Crystal	Theory	Remark	Adatom migration barrier for hopping in the most favorable direction [eV]
nickel adatom on copper (111)	RPBE	the same calculation in r2SCAN+rVV10 missed its lab check on barriers	0.042